Computed values

hydroxylated α-cristobalite SiO₂(101) (single silanols, 4.9 OH/nm²), Sb atom (in ClHSSb; bonded to Cl and S, and to O of the surface) of the adsorbed product of the step O-SbCl2* + H2S → O-SbCl(SH)* + HCl (earlier: SbCl3 binds at O-H and loses Cl as HCl), coverage 0.61 per nm²
functional: r²SCAN on r²SCAN+rVV10 geometries
remark: the product may have lower forms; less sure, as electrons probably drifted into a level that the hole pulls down
Bader charge of Sb (with the core hole, counting its charge): 1.86 e
adsorbate's gain of Bader electrons with the core hole (which overstates the charge transfer): 0.23

diamond-cubic germanium, In(Ge)–Sb(Ge), at the measured lattice, charge 0, atom: Sb with 3 Ge at 2.60 Å and 1 In at 2.74 Å, part of the defect
functional: r²SCAN
Bader charge of Sb (ground state): -0.12 e

Sb adatom on free-standing 1H-MoTe₂ monolayer with a Mo monovacancy, where it lands
functional: r²SCAN+rVV10
Bader charge of Sb: 0.35 e
Hirshfeld moment of Sb: 0.01 μB
net spin moment: 1 μB
shortest Sb-Te distance: 2.75 Å

TiSi2 (Fddd), Sb on Si's site
functional: r²SCAN
Bader charge of Sb: -0.59 e
magnetic moment of Sb: 0 μB
relaxation volume: 9.8 Å³
shortest Sb-Ti distance: 2.62 Å
shortest Sb-Si distance: 2.68 Å